Calculated properties

Task: estimate the MS2 result for CdHg3S3Se in Amm2.
Answer: formation energy -0.24 eV per atom

Task: estimate the MACE-MPA-0 (machine-learned potential) result for the (0001) surface of BaMn3As3 in P6_3/m (t_film = 8.2 Å).
Answer: surface energy 0.89 J/m²

Task: estimate the r²SCAN result for a vanadium dopant on an aluminum site in zinc-blende aluminum monophosphide in F-43m (1 in every 27 substituted).
Answer: lattice constant a 5.482 Å, mean distance from the doped site to its 4 nearest neighbours 2.387 Å and change in volume per atom 0.164 %

Task: estimate the GGA-PBEsol result for a (001) thin film of Zr3NbBi (roughly 11 angstroms thick, using the ordered phase's crystallographic axes, outermost bismuth atoms replaced by arsenic).
Answer: work function 3.94 eV

Q: What does WC give for the (110) surface of Ti2Pt2GaSb in I-42d (t_film = 4.3 Å) (remark: doubtful: it includes the strain energy of another functional's geometry)?
A: The surface energy is 1.80 J/m².

Task: estimate the r²SCAN result for Ag4Au4Sn in Imm2.
Answer: bulk modulus 114 GPa

Task: estimate the r²SCAN result for a (010) thin film of V3W3Cr2 (thickness ≈ 8 Å, indexed as {110} in the underlying tetragonal cell).
Answer: density of states within about 0.2 eV of the Fermi level 0.744 states/eV per atom

Task: estimate the HSE result for O_{i}× in InGa2Al2N5 in Imm2 (30-atom supercell).
Answer: calculated widest gap near the Fermi level 3.087 eV and calculated gap between filled and empty levels 3.087 eV